vanadium disilicide (VSi2) in P3212, Pb-for-vanadium substitution, on 1 of 9 sublattice sites
functional: AM05
average DOS within approximately ±0.4 eV of the Fermi level: 0.444 states/eV per atom

scandium gallium nitride (Sc6Ga2N) in Fm-3m, (111) face, film thickness 10.0 Å
functional: PBEsol
average DOS within approximately ±0.2 eV of the Fermi level: 1.128 states/eV per atom

intermetallic Pd3Au4 in Immm, (010) face, film thickness 9.8 Å
functional: EAM (force field)
γ_surf: 1.28 J m-2

intermetallic MoFePtNi in I-4m2, (100) face, film thickness 3.6 Å
functional: r²SCAN
remark: doubtful
average nearest-neighbor distance ⟨dNN⟩: 2.491 Å
distance between the top and bottom atomic planes of the slab: 2.042 Å
closest atom–atom distance: 2.488 Å

intermetallic CuIn2Bi2 in C2/c
functional: PBEsol
remark: doubtful
average DOS within approximately ±0.4 eV of the Fermi level: 0.382 states/eV per atom

zirconium selenide (Zr3Se2) in I4/mmm
functional: r²SCAN
cell parameter a: 3.627 Å
lattice constant c: 17.00 Å
density: 6.409 g/cc
average nearest-neighbor distance ⟨dNN⟩: 2.764 Å
closest atom–atom distance: 2.744 Å

barium zinc oxide (Ba2ZnO3) in C2/c, Y-for-Ba substitution (site 1 of 2), on 1 of 8 sublattice sites
functional: DD-r2SCANH
theoretical widest DOS gap near the Fermi level EF: 3.512 eV
theoretical electronic gap between occupied and empty levels: 0.000 eV

La3Cu2Sn2 in Immm, (100) surface, 8.8 Å film
functional: LDA
remark: doubtful: it includes the strain energy of another functional's geometry
γ_surf: 1.13 J m-2

intermetallic PtAgCu5Al in R3m
functional: r2SCAN+SOC
average DOS within approximately ±0.4 eV of the Fermi level: 0.346 states/eV per atom

Ta4C2N in R-3m, (11-20) surface, 7.8 Å film
functional: r²SCAN
average nearest-neighbor distance ⟨dNN⟩: 2.127 Å
distance between the top and bottom atomic planes of the slab: 6.308 Å
closest atom–atom distance: 2.100 Å

tetragonal CuRh2O4, S-for-O substitution, on 1 of 16 sublattice sites
functional: r²SCAN
substitution energy: 1.06 eV

AgAuInBSe4 in I-4
functional: SCAN+rVV10
atomic volume: 22.7 Å³/atom

MnGeO3 in C2/c, (001) surface, 5.2 Å film
functional: HSE06
remark: not the ground state
average nearest-neighbor distance ⟨dNN⟩: 1.784 Å
distance between the top and bottom atomic planes of the slab: 5.060 Å
closest atom–atom distance: 1.717 Å

hexagonal perovskite Ba5Nb4O15
functional: DD-r2SCANH
theoretical widest DOS gap near the Fermi level EF: 5.020 eV
theoretical electronic gap between occupied and empty levels: 5.020 eV
observed: band gap = 3.85 eV (layered perovskite)

ZnAlAsS in R3m, (11-20) face, film thickness 9.8 Å
functional: LDA
IP: 5.74 eV

ordered Si0.5Ge0.5S2 in I41/a
functional: rev-vdW-DF2
atomic volume: 21.5 Å³/atom